Computed values

r²SCAN run on B2Co4Hf3Ni [P4/mbm] finished: formation energy = -0.49 eV atom⁻¹
HSE06 run on zincblende MgSe [F-43m] finished: calculated band gap = 3.62 eV [observed: band gap = 4.0 eV (zincblende)]
HSE06 run on Si2Te9Y4 [C2/m] finished: calculated minimum direct band gap = 1.44 eV
r²SCAN run on Fe3Br2Cl6 [P1] finished: max. atomic moment = 3.73 μB, magnetization = 0.25 T, energy gain of the FM state over the most stable alternative spin configuration = -71 meV per magnetic atom
r2SCAN+rVV10 run on CuGd2KS4 [Cmcm] finished: theoretical density = 4.94 g/cm3, energy relative to the most stable decomposition products = -24 meV atom⁻¹, cohesive energy per atom = 5.15 eV atom⁻¹
PBE run on gray antimony (Sb) finished: theoretical density = 6.34 g/cm3, energy relative to the most stable decomposition products = -5 meV atom⁻¹, cohesive energy per atom = 2.70 eV atom⁻¹, electronic density of states at the Fermi level N(EF) = 0.09 per eV per atom [observed: density = 6.68 g/cm³ (alpha (grey), rhombohedral, 298 K), cohesive energy = 262.3 kJ/mol (enthalpy of atomization at 298 K)]
r2SCANh run on alpha-CdO4S finished: formation energy = -1.55 eV atom⁻¹ [observed: formation enthalpy = -933 kJ/mol (orthorhombic, 298 K)]
r2SCAN+rVV10 run on MnSiTe3 [R-3] finished: volume = 28.1 Å³ per atom